Crystal & Space group & Method & Remark & Energy of mixing from BaSrTi2O6 and BaSrHf2O6 in the Imm2 structure [meV/atom] \\
\hline
BaSrHfTiO$_{6}$ & Cm, No. 8 & PW91 & doubtful: it includes the strain energy of another functional's geometry & 9.392 \\